Relaxed structures from a DFT study of Hf at the Σ7 (321)[-111] symmetric tilt grain boundary in bcc Mo

They can include metastable forms and reference structures, such as a clean host or a free molecule. Learned potentials proposed many of the starting structures, and made any amorphous part.

A periodic cell (HfMo149), relaxed in r2SCAN with the first 20 atoms held:
150
Lattice="7.2764 6.8065 0 -6.3669 6.8065 0 0 0 25.7458" pbc="T T T"
Mo -0.894 1.156 0.536
Mo -4.533 7.961 0.536
Mo -1.804 7.962 0.536
Mo 0.925 7.962 0.536
Mo 3.654 7.962 0.536
Mo -1.869 3.673 0.943
Mo 0.859 3.672 0.943
Mo 3.588 3.673 0.943
Mo -0.05 10.479 0.943
Mo 2.678 10.479 0.943
Mo 0.036 1.312 23.963
Mo -3.602 8.119 23.963
Mo -0.873 8.119 23.963
Mo 1.855 8.119 23.963
Mo 4.584 8.119 23.963
Mo -2.767 5.698 24.999
Mo -0.039 5.698 24.999
Mo 2.69 5.698 24.999
Mo 5.419 5.698 24.999
Mo 1.78 12.504 24.999
Mo -5.47 5.988 2.04
Mo -2.741 5.988 2.041
Mo -0.013 5.988 2.041
Mo 2.716 5.988 2.041
Mo 5.444 5.988 2.042
Mo -0.016 1.669 2.897
Mo -3.654 8.475 2.897
Mo -0.924 8.475 2.897
Mo 1.805 8.475 2.897
Mo 4.533 8.475 2.897
Mo -3.644 4.054 3.633
Mo -0.915 4.054 3.633
Mo 1.813 4.054 3.634
Mo -1.825 10.86 3.634
Mo 0.904 10.861 3.634
Mo -4.572 6.483 4.536
Mo -1.843 6.482 4.535
Mo 0.886 6.482 4.535
Mo 3.615 6.482 4.536
Mo 6.343 6.482 4.536
Mo -1.843 2.114 5.37
Mo 0.887 2.114 5.367
Mo -2.75 8.92 5.368
Mo -0.02 8.919 5.367
Mo 2.707 8.921 5.369
Mo -2.74 4.528 6.189
Mo -0.011 4.528 6.191
Mo 2.717 4.528 6.191
Mo -0.923 11.335 6.19
Mo 1.805 11.334 6.189
Mo -0.018 0.16 7.046
Mo -3.655 6.966 7.043
Mo -0.922 6.964 7.043
Mo 1.808 6.963 7.046
Mo 4.531 6.965 7.047
Mo -0.926 2.583 7.907
Mo 1.807 2.582 7.91
Mo -1.829 9.387 7.904
Mo 0.895 9.388 7.907
Mo 3.621 9.39 7.909
Mo -4.562 4.994 8.699
Mo -1.829 4.995 8.7
Mo 0.902 4.997 8.709
Mo 3.629 4.995 8.709
Mo -0.013 11.802 8.706
Mo -2.727 7.441 9.546
Mo -5.468 7.446 9.555
Mo 0.01 7.441 9.55
Mo 2.725 7.45 9.565
Mo 5.447 7.449 9.562
Mo -2.731 3.046 10.502
Mo -0.005 3.03 10.494
Mo 2.722 3.02 10.479
Mo -0.921 9.834 10.497
Mo 1.807 9.843 10.501
Mo -3.685 5.427 11.102
Mo -0.94 5.438 11.115
Mo 1.801 5.411 11.139
Mo 4.513 5.428 11.127
Mo 0.866 12.238 11.116
Mo -0.885 1.11 12.096
Mo -1.782 7.832 12.054
Mo -4.527 7.887 12.072
Mo 0.93 7.92 12.098
Mo 3.671 7.934 12.097
Mo -2.769 5.702 13.427
Mo -0.028 5.734 13.435
Mo 5.426 5.781 13.445
Mo 1.788 12.557 13.432
Mo 2.677 5.875 13.453
Hf -2.721 10.07 13.574
Mo 0.833 3.225 13.738
Mo -1.777 3.191 13.789
Mo 0.131 10.002 13.757
Mo 2.746 9.999 13.759
Mo -1.806 7.65 14.927
Mo -4.532 7.708 14.907
Mo 0.905 7.695 14.938
Mo 3.657 7.714 14.948
Mo 6.383 7.693 14.929
Mo -3.635 5.168 15.775
Mo -0.907 5.18 15.777
Mo 1.834 5.172 15.778
Mo 4.561 5.178 15.781
Mo 0.92 11.977 15.775
Mo 0 2.786 16.512
Mo 2.722 2.786 16.511
Mo -0.923 9.596 16.506
Mo 1.815 9.595 16.521
Mo 4.548 9.599 16.516
Mo -5.439 7.149 17.41
Mo 5.477 7.144 17.417
Mo -2.71 7.15 17.412
Mo 0.019 7.151 17.423
Mo 2.743 7.153 17.423
Mo 0.921 4.707 18.249
Mo -1.805 4.705 18.251
Mo 3.653 4.704 18.252
Mo 0.018 11.507 18.252
Mo 2.744 11.51 18.252
Mo -0.901 2.28 19.07
Mo 1.83 2.278 19.06
Mo -1.812 9.086 19.066
Mo 0.914 9.086 19.069
Mo 3.646 9.084 19.071
Mo -3.628 6.64 19.923
Mo -0.9 6.637 19.928
Mo 1.83 6.636 19.929
Mo 4.559 6.636 19.927
Mo 0.921 13.444 19.924
Mo -2.716 4.201 20.795
Mo 0.014 4.198 20.791
Mo 2.741 4.2 20.791
Mo -0.897 11.007 20.793
Mo 1.832 11.008 20.794
Mo 0.913 1.788 21.577
Mo -2.725 8.595 21.575
Mo 0.004 8.595 21.576
Mo 2.733 8.594 21.577
Mo 5.462 8.594 21.576
Mo -4.547 6.117 22.436
Mo -1.818 6.116 22.434
Mo 0.91 6.115 22.437
Mo 3.638 6.115 22.436
Mo 6.367 6.116 22.437
Mo -0.919 3.734 23.406
Mo 1.81 3.733 23.405
Mo -1.828 10.539 23.406
Mo 0.901 10.54 23.406
Mo 3.629 10.54 23.406

A periodic cell (HfMo149), relaxed in r2SCAN with the first 20 atoms held:
150
Lattice="7.2764 6.8065 0 -6.3669 6.8065 0 0 0 25.7458" pbc="T T T"
Mo -0.894 1.156 0.536
Mo -4.533 7.961 0.536
Mo -1.804 7.962 0.536
Mo 0.925 7.962 0.536
Mo 3.654 7.962 0.536
Mo -1.869 3.673 0.943
Mo 0.859 3.672 0.943
Mo 3.588 3.673 0.943
Mo -0.05 10.479 0.943
Mo 2.678 10.479 0.943
Mo 0.036 1.312 23.963
Mo -3.602 8.119 23.963
Mo -0.873 8.119 23.963
Mo 1.855 8.119 23.963
Mo 4.584 8.119 23.963
Mo -2.767 5.698 24.999
Mo -0.039 5.698 24.999
Mo 2.69 5.698 24.999
Mo 5.419 5.698 24.999
Mo 1.78 12.504 24.999
Mo -5.478 6.013 2.043
Mo -2.75 6.012 2.044
Mo -0.02 6.011 2.041
Mo 2.709 6.013 2.043
Mo 5.438 6.012 2.042
Mo -0.025 1.711 2.891
Mo -3.665 8.517 2.895
Mo -0.935 8.516 2.892
Mo 1.794 8.516 2.892
Mo 4.524 8.517 2.892
Mo -3.654 4.099 3.632
Mo -0.924 4.097 3.635
Mo 1.803 4.099 3.636
Mo -1.834 10.905 3.633
Mo 0.895 10.904 3.632
Mo -4.585 6.543 4.535
Mo -1.856 6.541 4.531
Mo 0.873 6.54 4.531
Mo 3.603 6.541 4.532
Mo 6.332 6.542 4.535
Mo -1.851 2.183 5.369
Mo 0.878 2.183 5.377
Mo -2.764 8.988 5.369
Mo -0.038 8.988 5.369
Mo 2.696 8.987 5.367
Mo -2.756 4.606 6.186
Mo -0.028 4.61 6.189
Mo 2.703 4.606 6.183
Mo -0.934 11.409 6.182
Mo 1.794 11.41 6.183
Mo -0.032 0.242 7.045
Mo 4.518 7.047 7.042
Mo -3.671 7.051 7.043
Mo -0.941 7.053 7.036
Mo 1.787 7.055 7.037
Mo -0.943 2.673 7.913
Mo 1.775 2.676 7.909
Mo -1.867 9.486 7.924
Mo 0.875 9.484 7.902
Mo 3.607 9.486 7.911
Mo -4.576 5.083 8.686
Mo -1.848 5.094 8.683
Mo 0.884 5.084 8.684
Mo 3.616 5.1 8.676
Mo -0.019 11.894 8.682
Mo -0.033 7.581 9.538
Mo 2.712 7.588 9.54
Mo -2.745 7.535 9.553
Mo -5.47 7.575 9.572
Mo 5.442 7.566 9.551
Mo -2.726 3.126 10.539
Mo 1.802 9.933 10.537
Mo -0.074 3.141 10.576
Mo -0.858 9.925 10.551
Hf 2.718 3.165 10.718
Mo -3.699 5.529 11.071
Mo -0.978 5.568 11.068
Mo 4.498 5.58 11.052
Mo 1.727 5.678 11.062
Mo 0.849 12.35 11.067
Mo -0.909 1.116 12.137
Mo -1.78 7.91 12.149
Mo 0.944 7.934 12.146
Mo 3.672 7.944 12.138
Mo -4.575 7.835 12.198
Mo -2.734 5.583 13.396
Mo -0.002 5.566 13.378
Mo 2.725 5.554 13.366
Mo 5.438 5.594 13.387
Mo 1.802 12.419 13.392
Mo 2.775 9.905 13.848
Mo -1.771 3.096 13.854
Mo 0.955 3.076 13.856
Mo -2.674 9.879 13.882
Mo 0.048 9.908 13.873
Mo -1.793 7.546 14.927
Mo 0.933 7.554 14.911
Mo 3.653 7.56 14.907
Mo 6.386 7.559 14.918
Mo -4.516 7.552 14.953
Mo -3.62 5.073 15.77
Mo -0.885 5.076 15.767
Mo 1.842 5.075 15.761
Mo 4.566 5.08 15.765
Mo 0.927 11.884 15.77
Mo 0.011 2.686 16.52
Mo 2.743 2.687 16.531
Mo -0.892 9.492 16.523
Mo 1.832 9.493 16.519
Mo 4.559 9.492 16.516
Mo -5.429 7.062 17.419
Mo -2.693 7.059 17.422
Mo 0.034 7.06 17.413
Mo 2.759 7.063 17.409
Mo 5.484 7.063 17.411
Mo 3.665 4.626 18.25
Mo 0.025 11.431 18.25
Mo -1.792 4.625 18.251
Mo 0.936 4.624 18.25
Mo 2.755 11.431 18.251
Mo -0.895 2.209 19.068
Mo 1.836 2.21 19.07
Mo -1.801 9.015 19.071
Mo 0.927 9.015 19.069
Mo 3.654 9.015 19.067
Mo -3.619 6.577 19.928
Mo -0.889 6.576 19.927
Mo 1.838 6.577 19.924
Mo 4.566 6.577 19.925
Mo 0.926 13.384 19.926
Mo -2.71 4.154 20.796
Mo 0.02 4.154 20.796
Mo 2.748 4.154 20.796
Mo -0.891 10.961 20.796
Mo 1.838 10.96 20.795
Mo 0.919 1.746 21.575
Mo -2.718 8.553 21.575
Mo 0.011 8.553 21.575
Mo 2.739 8.553 21.574
Mo 5.467 8.553 21.574
Mo -4.545 6.089 22.44
Mo -1.815 6.089 22.44
Mo 0.913 6.089 22.44
Mo 3.641 6.09 22.439
Mo 6.37 6.09 22.439
Mo -0.914 3.719 23.411
Mo 1.815 3.719 23.41
Mo -1.824 10.526 23.411
Mo 0.905 10.526 23.411
Mo 3.634 10.526 23.411

A periodic cell (HfMo149), relaxed in r2SCAN with the first 20 atoms held:
150
Lattice="7.2764 6.8065 0 -6.3669 6.8065 0 0 0 25.7458" pbc="T T T"
Mo -0.894 1.156 0.536
Mo -4.533 7.961 0.536
Mo -1.804 7.962 0.536
Mo 0.925 7.962 0.536
Mo 3.654 7.962 0.536
Mo -1.869 3.673 0.943
Mo 0.859 3.672 0.943
Mo 3.588 3.673 0.943
Mo -0.05 10.479 0.943
Mo 2.678 10.479 0.943
Mo 0.036 1.312 23.963
Mo -3.602 8.119 23.963
Mo -0.873 8.119 23.963
Mo 1.855 8.119 23.963
Mo 4.584 8.119 23.963
Mo -2.767 5.698 24.999
Mo -0.039 5.698 24.999
Mo 2.69 5.698 24.999
Mo 5.419 5.698 24.999
Mo 1.78 12.504 24.999
Mo -5.467 6.001 2.038
Mo -2.736 6 2.036
Mo -0.01 6.001 2.039
Mo 2.72 6.001 2.038
Mo 5.448 6.002 2.038
Mo -0.013 1.691 2.891
Mo -3.651 8.496 2.893
Mo -0.923 8.497 2.89
Mo 1.807 8.497 2.891
Mo 4.536 8.497 2.891
Mo -3.639 4.078 3.63
Mo -0.91 4.075 3.631
Mo 1.818 4.077 3.629
Mo -1.82 10.884 3.629
Mo 0.909 10.883 3.628
Mo -4.565 6.514 4.526
Mo -1.838 6.513 4.532
Mo 0.893 6.513 4.527
Mo 3.622 6.513 4.528
Mo 6.35 6.514 4.529
Mo 0.897 2.147 5.37
Mo -1.833 2.151 5.363
Mo -2.744 8.955 5.366
Mo -0.013 8.956 5.361
Mo 2.718 8.956 5.36
Mo -2.731 4.572 6.184
Mo -0.003 4.57 6.182
Mo 2.727 4.569 6.179
Mo -0.911 11.374 6.18
Mo 1.818 11.377 6.184
Mo -0.004 0.209 7.037
Mo -3.639 7.011 7.045
Mo -0.908 7.01 7.032
Mo 1.817 7.011 7.034
Mo 4.547 7.01 7.036
Mo -0.917 2.637 7.909
Mo 1.806 2.643 7.903
Mo -1.827 9.439 7.894
Mo 0.917 9.435 7.887
Mo 3.636 9.44 7.904
Mo -4.547 5.041 8.689
Mo -1.815 5.047 8.688
Mo 0.92 5.047 8.685
Mo 3.639 5.052 8.685
Mo 0.002 11.845 8.689
Mo -5.456 7.51 9.547
Mo -2.732 7.509 9.524
Mo 0.016 7.517 9.548
Mo 2.748 7.513 9.542
Mo 5.465 7.513 9.556
Mo -0.846 9.934 10.423
Mo -2.711 3.088 10.523
Mo 0.015 3.094 10.502
Mo 2.744 3.073 10.513
Mo 1.862 9.909 10.501
Mo -3.663 5.522 11.089
Mo -0.925 5.478 11.083
Mo 1.794 5.494 11.087
Mo 4.515 5.5 11.089
Mo 0.879 12.307 11.087
Mo -0.84 1.122 12.112
Mo -4.565 7.927 12.127
Mo 3.693 7.929 12.116
Mo 1.083 7.954 12.118
Hf -1.714 7.977 12.173
Mo -2.76 5.604 13.422
Mo -0.039 5.647 13.41
Mo 2.695 5.659 13.417
Mo 5.434 5.677 13.411
Mo 1.804 12.468 13.41
Mo -1.804 3.124 13.832
Mo 0.916 3.155 13.846
Mo -2.742 10.024 13.947
Mo 0.012 9.976 13.874
Mo 2.735 9.955 13.86
Mo -4.556 7.613 14.923
Mo 0.86 7.622 14.908
Mo 3.612 7.62 14.923
Mo 6.354 7.614 14.916
Mo -1.853 7.603 14.988
Mo -3.65 5.108 15.788
Mo -0.914 5.115 15.783
Mo 1.803 5.136 15.787
Mo 4.54 5.137 15.789
Mo 0.902 11.925 15.775
Mo -0.021 2.732 16.518
Mo 2.7 2.746 16.531
Mo -0.925 9.547 16.545
Mo 1.797 9.536 16.524
Mo 4.529 9.535 16.522
Mo -5.455 7.104 17.418
Mo -2.725 7.101 17.421
Mo 0.006 7.104 17.429
Mo 2.724 7.107 17.418
Mo 5.459 7.103 17.417
Mo -1.816 4.659 18.261
Mo 0.909 4.661 18.262
Mo 3.637 4.666 18.262
Mo 0.003 11.47 18.259
Mo 2.732 11.469 18.259
Mo -0.916 2.24 19.073
Mo 1.813 2.239 19.074
Mo -1.826 9.05 19.078
Mo 0.906 9.05 19.078
Mo 3.633 9.047 19.075
Mo -3.639 6.604 19.936
Mo -0.91 6.605 19.932
Mo 1.82 6.606 19.935
Mo 4.548 6.606 19.93
Mo 0.909 13.411 19.931
Mo -2.724 4.175 20.801
Mo 0.004 4.175 20.801
Mo 2.732 4.177 20.801
Mo -0.906 10.983 20.801
Mo 1.823 10.982 20.801
Mo 0.907 1.766 21.579
Mo -2.73 8.573 21.58
Mo -0.002 8.573 21.58
Mo 2.727 8.572 21.579
Mo 5.455 8.572 21.578
Mo -4.552 6.102 22.44
Mo -1.824 6.101 22.443
Mo 0.903 6.102 22.441
Mo 3.634 6.102 22.442
Mo 6.362 6.102 22.441
Mo -0.921 3.725 23.411
Mo 1.808 3.726 23.41
Mo -1.829 10.532 23.412
Mo 0.9 10.533 23.41
Mo 3.628 10.532 23.41

A periodic cell (HfMo149), relaxed in r2SCAN with the first 20 atoms held:
150
Lattice="7.2764 6.8065 0 -6.3669 6.8065 0 0 0 25.7458" pbc="T T T"
Mo -0.894 1.156 0.536
Mo -4.533 7.961 0.536
Mo -1.804 7.962 0.536
Mo 0.925 7.962 0.536
Mo 3.654 7.962 0.536
Mo -1.869 3.673 0.943
Mo 0.859 3.672 0.943
Mo 3.588 3.673 0.943
Mo -0.05 10.479 0.943
Mo 2.678 10.479 0.943
Mo 0.036 1.312 23.963
Mo -3.602 8.119 23.963
Mo -0.873 8.119 23.963
Mo 1.855 8.119 23.963
Mo 4.584 8.119 23.963
Mo -2.767 5.698 24.999
Mo -0.039 5.698 24.999
Mo 2.69 5.698 24.999
Mo 5.419 5.698 24.999
Mo 1.78 12.504 24.999
Mo -5.473 5.995 2.042
Mo -2.744 5.995 2.041
Mo -0.015 5.995 2.041
Mo 2.713 5.995 2.041
Mo 5.442 5.995 2.041
Mo -0.019 1.68 2.896
Mo -3.657 8.487 2.895
Mo -0.928 8.487 2.895
Mo 1.801 8.488 2.895
Mo 4.529 8.487 2.895
Mo -3.647 4.066 3.633
Mo -0.918 4.066 3.632
Mo 1.811 4.066 3.632
Mo -1.828 10.872 3.632
Mo 0.901 10.873 3.632
Mo -4.576 6.499 4.534
Mo -1.847 6.499 4.533
Mo 0.881 6.499 4.534
Mo 3.61 6.499 4.534
Mo 6.338 6.499 4.535
Mo -1.846 2.133 5.369
Mo 0.883 2.132 5.368
Mo -2.754 8.939 5.367
Mo -0.025 8.939 5.368
Mo 2.703 8.939 5.369
Mo -2.746 4.549 6.186
Mo -0.016 4.55 6.186
Mo 2.712 4.55 6.186
Mo -0.927 11.357 6.186
Mo 1.802 11.356 6.186
Mo -0.021 0.184 7.043
Mo -3.659 6.991 7.041
Mo -0.928 6.991 7.042
Mo 1.8 6.991 7.043
Mo 4.527 6.991 7.044
Mo -0.932 2.611 7.91
Mo 1.798 2.61 7.909
Mo -1.84 9.416 7.908
Mo 0.888 9.417 7.91
Mo 3.615 9.416 7.911
Mo -4.563 5.021 8.693
Mo -1.835 5.021 8.691
Mo 0.896 5.022 8.693
Mo 3.624 5.022 8.695
Mo -0.015 11.827 8.694
Mo -2.735 7.484 9.548
Mo -5.467 7.484 9.551
Mo -0.005 7.485 9.551
Mo 2.721 7.486 9.557
Mo 5.447 7.487 9.555
Mo -2.735 3.061 10.518
Mo -0.007 3.061 10.516
Mo 2.723 3.064 10.503
Mo -0.916 9.866 10.515
Mo 1.811 9.87 10.52
Mo -3.684 5.467 11.086
Mo -0.95 5.47 11.083
Mo 1.779 5.466 11.091
Mo 4.507 5.468 11.092
Mo 0.862 12.276 11.086
Mo -0.878 1.104 12.11
Mo -4.515 7.908 12.083
Mo -1.793 7.896 12.093
Mo 0.936 7.908 12.11
Mo 3.664 7.907 12.109
Mo -2.752 5.666 13.4
Mo -0.03 5.671 13.4
Mo 2.706 5.681 13.406
Mo 5.429 5.677 13.415
Mo 1.79 12.48 13.41
Mo -2.678 9.963 13.706
Mo -1.774 3.151 13.777
Mo 0.947 3.156 13.776
Mo 0.044 9.962 13.775
Mo 2.771 9.954 13.803
Mo -4.574 7.597 14.859
Mo -1.797 7.627 14.902
Mo 0.936 7.622 14.91
Mo 3.657 7.649 14.911
Mo 6.368 7.633 14.91
Mo -3.628 5.122 15.76
Mo -0.903 5.133 15.756
Mo 4.563 5.143 15.771
Mo 1.806 5.197 15.757
Mo 0.919 11.936 15.767
Hf 2.731 2.743 16.474
Mo -0.053 2.756 16.501
Mo -0.86 9.547 16.5
Mo 1.812 9.553 16.506
Mo 4.556 9.557 16.511
Mo -5.44 7.113 17.405
Mo -2.7 7.082 17.416
Mo 0.018 7.12 17.417
Mo 2.751 7.13 17.416
Mo 5.48 7.118 17.412
Mo -1.807 4.682 18.249
Mo 0.924 4.678 18.242
Mo 0.02 11.48 18.249
Mo 2.742 11.473 18.244
Mo 3.668 4.699 18.269
Mo -0.906 2.25 19.07
Mo 1.812 2.247 19.099
Mo -1.813 9.059 19.068
Mo 0.918 9.059 19.073
Mo 3.646 9.062 19.063
Mo -3.628 6.612 19.928
Mo -0.897 6.616 19.93
Mo 1.828 6.621 19.93
Mo 4.558 6.61 19.923
Mo 0.918 13.415 19.924
Mo -2.717 4.185 20.791
Mo 0.008 4.193 20.796
Mo 2.741 4.186 20.799
Mo -0.893 10.989 20.799
Mo 1.833 10.99 20.793
Mo 0.917 1.772 21.569
Mo -2.721 8.58 21.58
Mo 0.005 8.58 21.578
Mo 2.735 8.577 21.575
Mo 5.464 8.582 21.574
Mo -4.548 6.108 22.435
Mo -1.821 6.108 22.439
Mo 0.909 6.106 22.439
Mo 3.639 6.107 22.437
Mo 6.367 6.107 22.434
Mo -0.917 3.726 23.402
Mo 1.812 3.729 23.405
Mo -1.826 10.535 23.408
Mo 0.904 10.534 23.409
Mo 3.63 10.535 23.41

A periodic cell (HfMo149), relaxed in r2SCAN with the first 20 atoms held:
150
Lattice="7.2764 6.8065 0 -6.3669 6.8065 0 0 0 25.7458" pbc="T T T"
Mo -0.894 1.156 0.536
Mo -4.533 7.961 0.536
Mo -1.804 7.962 0.536
Mo 0.925 7.962 0.536
Mo 3.654 7.962 0.536
Mo -1.869 3.673 0.943
Mo 0.859 3.672 0.943
Mo 3.588 3.673 0.943
Mo -0.05 10.479 0.943
Mo 2.678 10.479 0.943
Mo 0.036 1.312 23.963
Mo -3.602 8.119 23.963
Mo -0.873 8.119 23.963
Mo 1.855 8.119 23.963
Mo 4.584 8.119 23.963
Mo -2.767 5.698 24.999
Mo -0.039 5.698 24.999
Mo 2.69 5.698 24.999
Mo 5.419 5.698 24.999
Mo 1.78 12.504 24.999
Mo -5.474 6.001 2.041
Mo -2.747 6.001 2.042
Mo -0.017 6 2.04
Mo 2.711 6.001 2.041
Mo 5.44 6 2.041
Mo -0.022 1.69 2.895
Mo -3.659 8.497 2.894
Mo -0.93 8.497 2.893
Mo 1.798 8.496 2.894
Mo 4.526 8.497 2.894
Mo -3.65 4.076 3.633
Mo -0.921 4.076 3.631
Mo 1.807 4.077 3.632
Mo -1.831 10.883 3.632
Mo 0.898 10.883 3.632
Mo -4.58 6.513 4.535
Mo -1.85 6.513 4.531
Mo 0.878 6.513 4.532
Mo 3.607 6.513 4.533
Mo 6.335 6.513 4.533
Mo -1.851 2.148 5.369
Mo 0.877 2.149 5.367
Mo -2.76 8.956 5.365
Mo -0.03 8.956 5.367
Mo 2.699 8.955 5.368
Mo -2.75 4.566 6.183
Mo -0.022 4.567 6.184
Mo 2.708 4.568 6.185
Mo -0.932 11.375 6.184
Mo 1.796 11.374 6.182
Mo -0.028 0.206 7.043
Mo -3.665 7.012 7.037
Mo -0.935 7.01 7.04
Mo 1.796 7.011 7.039
Mo 4.523 7.011 7.045
Mo -0.939 2.633 7.914
Mo 1.791 2.633 7.909
Mo -1.845 9.439 7.907
Mo 0.884 9.438 7.908
Mo 3.609 9.437 7.914
Mo -4.571 5.042 8.683
Mo -1.841 5.04 8.687
Mo 0.89 5.044 8.688
Mo 3.618 5.046 8.689
Mo -0.021 11.849 8.69
Mo -2.745 7.511 9.548
Mo -0.005 7.508 9.541
Mo -5.477 7.516 9.553
Mo 2.711 7.511 9.561
Mo 5.438 7.513 9.561
Mo -2.743 3.081 10.535
Mo -0.008 3.078 10.53
Mo 2.71 3.093 10.511
Mo -0.922 9.893 10.502
Mo 1.8 9.883 10.528
Mo -3.71 5.49 11.058
Mo -0.956 5.496 11.069
Mo 1.771 5.495 11.078
Mo 4.501 5.493 11.085
Mo 0.855 12.3 11.081
Mo -1.814 7.902 12.023
Mo -0.879 1.113 12.122
Mo -4.507 7.92 12.123
Mo 0.9 7.912 12.13
Mo 3.648 7.916 12.122
Mo -2.777 5.569 13.347
Mo -0.018 5.627 13.396
Mo 2.714 5.654 13.398
Mo 5.444 5.693 13.413
Mo 1.789 12.465 13.4
Mo -1.775 3.116 13.829
Mo 0.943 3.14 13.813
Mo 2.77 9.933 13.795
Mo 0.071 9.968 13.781
Mo -2.73 10.05 13.778
Hf -1.77 7.658 14.847
Mo -4.581 7.618 14.914
Mo 1.003 7.618 14.929
Mo 3.653 7.617 14.929
Mo 6.396 7.622 14.935
Mo -3.62 5.128 15.755
Mo -0.885 5.105 15.771
Mo 1.835 5.125 15.777
Mo 4.565 5.132 15.772
Mo 0.929 11.926 15.767
Mo 0.001 2.748 16.522
Mo 2.732 2.735 16.503
Mo 1.834 9.55 16.519
Mo 4.55 9.541 16.517
Mo -0.879 9.576 16.555
Mo -5.435 7.1 17.42
Mo -2.721 7.098 17.443
Mo 0.023 7.111 17.412
Mo 2.761 7.103 17.43
Mo 5.484 7.106 17.418
Mo 0.02 11.462 18.247
Mo -1.796 4.663 18.252
Mo 0.936 4.664 18.255
Mo 3.655 4.668 18.253
Mo 2.748 11.465 18.25
Mo -0.898 2.247 19.068
Mo 1.825 2.25 19.07
Mo 0.927 9.048 19.077
Mo -1.809 9.05 19.074
Mo 3.651 9.051 19.07
Mo -3.617 6.606 19.919
Mo -0.889 6.605 19.933
Mo 1.834 6.608 19.929
Mo 4.566 6.604 19.93
Mo 0.928 13.415 19.928
Mo -2.712 4.179 20.794
Mo 0.016 4.177 20.797
Mo 2.745 4.175 20.797
Mo -0.893 10.982 20.795
Mo 1.837 10.986 20.792
Mo 0.92 1.763 21.572
Mo -2.722 8.572 21.574
Mo 0.009 8.573 21.577
Mo 2.738 8.573 21.577
Mo 5.466 8.573 21.578
Mo -4.546 6.102 22.442
Mo -1.817 6.103 22.435
Mo 0.913 6.101 22.441
Mo 3.641 6.102 22.439
Mo 6.37 6.101 22.439
Mo -0.915 3.726 23.406
Mo 1.814 3.726 23.409
Mo -1.824 10.532 23.41
Mo 0.903 10.531 23.41
Mo 3.632 10.533 23.408
